DFT results

Q: What does PET-OMat-S (machine-learned potential) give for TiPdGe (P6̄m2)?
A: The elastic-constant Debye temperature TD is 358.2 K.

Q: What does DFT-r2SCAN give for SrIrNi (Imma)?
A: The elastic-constant Debye temperature TD is 277.5 K.

Q: What does DFT-r2SCAN give for V₃Al (P4/mmm)?
A: The elastic-constant Debye temperature TD is 526.0 K.

Q: What does DFT-r2SCAN give for NbMoC₂ (P6̄m2)?
A: The elastic-constant Debye temperature TD is 674.0 K.

Q: What does BEEF-vdW give for RuCu₂Al₄ (Cmmm)?
A: The elastic-constant Debye temperature TD is 499.0 K.

Task: estimate the DFT (LDA) result for PtPd₂Cu (P4/mmm).
Answer: elastic-constant Debye temperature TD 311.6 K

Task: estimate the DFT-r2SCAN result for BeHgPbSe₄ (I4̄).
Answer: elastic-constant Debye temperature TD 177.4 K

Task: estimate the HSE12 result for RuNiAl₂ (P4/mmm).
Answer: elastic-constant Debye temperature TD 583.8 K

Task: estimate the DFT-PBEsol result for MgAl₂Te₄ (Ama2) (using the MgGa₂Te₄ cell parameters).
Answer: elastic-constant Debye temperature TD 191.3 K

Q: What does DFT-r2SCAN give for ReFe₂Si₃ (Cmmm) (remark: doubtful)?
A: The elastic-constant Debye temperature TD is 503.4 K.

Q: What does HISS give for Sr₂AsCl (R3̄m)?
A: The elastic-constant Debye temperature TD is 230.5 K.

Q: What does DFT-r2SCAN give for CrVO4-type AlPO₄?
A: The elastic-constant Debye temperature TD is 847.5 K.
When AlPO4 (α-quartz type, P3121) is measured, the Debye temperature is 492.5 K (298 K, from elastic constants, ultrasonic pulse).

Q: What does DFT-PBEsol give for LiNbTe₂ (P6₃/mmc)?
A: The elastic-constant Debye temperature TD is 275.3 K.

Q: What does DFT-PBEsol give for TaGe₂ (Pnma)?
A: The elastic-constant Debye temperature TD is 394.3 K.

Q: What does DFT-r2SCAN give for SrNi₃B (Imma)?
A: The elastic-constant Debye temperature TD is 387.3 K.

Task: estimate the DFT-r2SCAN result for BaSrPb₂S₄ (P2/m) (using the BaSrPb₂Se₄ cell parameters).
Answer: elastic-constant Debye temperature TD 225.6 K

Task: estimate the DFT-r2SCAN result for Ni₂CuGa (P4/mmm) (using the Ni₂CuSn cell parameters).
Answer: elastic-constant Debye temperature TD 345.5 K

Task: estimate the DFT-r2SCAN result for V4Co (Fmmm) (at 12 GPa).
Answer: elastic-constant Debye temperature TD 346.0 K

Task: estimate the DFT-PBEsol result for GdSbO₄ (P2/c).
Answer: elastic-constant Debye temperature TD 438.6 K

Task: estimate the PET-OMat-S (machine-learned potential) result for CrPt₂Al (P4/mmm).
Answer: elastic-constant Debye temperature TD 329.0 K

Task: estimate the DFT-HSE06 result for LaPdGaSi (Cmcm).
Answer: elastic-constant Debye temperature TD 331.6 K

Task: estimate the DFT-PBEsol result for Zn3P2O8 (P-1).
Answer: elastic-constant Debye temperature TD 433.0 K

Q: What does DFT-PBEsol give for ZnZrN2 (I41/amd)?
A: The elastic-constant Debye temperature TD is 522.2 K.

Task: estimate the DFT-PBEsol result for MoRh₂ (I4/mmm).
Answer: elastic-constant Debye temperature TD 471.2 K

Q: What does GFN1-xTB (tight binding) give for InGa₅P₆ (Pmm2)?
A: The elastic-constant Debye temperature TD is 358.7 K.

Q: What does DFT-r2SCAN give for InGaPSb (P3m1)?
A: The elastic-constant Debye temperature TD is 283.8 K.

Q: What does PET-OMAD-S (machine-learned potential) give for InAl4AsSb4 (Imm2)?
A: The elastic-constant Debye temperature TD is 264.4 K.

Q: What does DFT-r2SCAN give for Mg₃LuAl₂N₃O₃ (C2/m)?
A: The elastic-constant Debye temperature TD is 786.0 K.

Q: What does PET-MAD-S 1.6 (machine-learned potential) give for Ti₃Mo₅ (Pbam)?
A: The elastic-constant Debye temperature TD is 371.4 K.

Task: estimate the DFT-PBEsol result for Y₅ScIr₃Pd₃ (Imm2).
Answer: elastic-constant Debye temperature TD 253.2 K

Task: estimate the DFT-r2SCAN result for SrSnTi₂O₆ (R3) (using the SrSnHf₂O₆ cell parameters).
Answer: elastic-constant Debye temperature TD 293.9 K

Task: estimate the DFT-r2SCAN result for Y4Ru4Ga (C2/m) (on the lattice of Y4Co4Ga).
Answer: elastic-constant Debye temperature TD 258.5 K